| Crystal | Space group | Case | Theory | Remark | Result |
|---|---|---|---|---|---|
| Co₃Pt₂Si₄ | P3m1 | - | PET-OMat-S (machine-learned potential) | - | ΔEf -0.30 eV/atom |
| tetragonal dichromium boride | - | ε = +2% along [001], all other strain components zero | r²SCAN | - | mean nearest-neighbor separation 2.181 Å; smallest first-neighbour distance of boron 2.161 Å; maximum distance from B to its first-shell neighbors 2.191 Å |
| Tl₂SbBi | P4̄m2 | - | PBEsol | - | ΔEf 0.20 eV/atom |
| PtW₃ | Pm3̄n | cell parameters taken from V₃Pt | HSE06 | - | VRH shear modulus G 169.4 GPa; E_Hill 462.9 GPa; c11 1051 GPa; c12 341.8 GPa; c44 98.07 GPa; Poisson's ratio (Hill) 0.367 |
| Al₅Pt₃Ti | Imm2 | - | PBEsol+DMFT | - | calculated E_gap 0.00 eV |
| PbMoO₂ | P3m1 | - | rev-vdW-DF2 | - | electronic density of states near the Fermi level (within about 0.2 eV) 0.469 states/eV per atom; mean carrier speed at the Fermi energy 4.962 10⁵ m/s |
| MoV₂Ge₂ | P4/mbm | under biaxial strain of +1% in the (110) plane | HSE06 | - | calculated E_gap 0.00 eV |
| InHf₃P | Cmcm | under uniaxial strain of +0.8% in the [010] direction | MACE-MPA-0 (machine-learned potential) | - | volume per atom 20.7 A^3/atom |
| MoScMg₂O₆ | C2/m | - | PBEsol | - | ρ 4.338 g/cm^3; mean nearest-neighbor separation 1.981 Å; lattice parameter a 9.206 Å; b-axis lattice constant 5.553 Å; unit-cell parameter c 5.156 Å; β angle of the conventional unit cell 124.0 degrees |
| RhCuCs₂F₆ | Fm3̄m | - | r²SCAN | doubtful | direction-averaged hole mass mh (harmonic mean) 1.227 m₀ |
| In4Al3P4Bi3 | R3m | - | MACE-MPA-0 (machine-learned potential) | - | c44 15.66 GPa; Poisson's ratio (Hill) 0.361; speed of sound (longitudinal, polycrystalline) 3.852 km/s; speed of sound (shear waves, polycrystal) 1.795 km/s; elastic-constant Debye temperature TD 196.2 K |
| La2FeScSe6 | Fm-3m | at 3 GPa | PBEsol | - | lattice parameter a 9.586 Å; ρ 6.428 g/cm^3; mean nearest-neighbor separation 2.532 Å; smallest first-neighbour distance of iron 2.291 Å; maximum distance from Fe to its first-shell neighbors 2.291 Å; change in cell volume -3.396 % |